Simulation summary

- monoclinic hafnium oxide, Hf self-interstitial (Hf_i), charge +2, atom: Hf with 7 O at 2.11 to 2.47 Å and 2 Hf at 2.55 to 2.78 Å, part of the defect: r²SCAN Hf Bader charge q (ground state) 1.95 e, change in Hf Bader charge relative to the perfect crystal -0.70 e